Computed values

Compound & Space group & Functional & Au 5d electron count per atom (filled states) & DOS-weighted average of E − E_F over occupied Au 5d states [eV] \\
\hline
Ca2MgAu7 & #115 & r2SCAN & 9.8 & -4.55 \\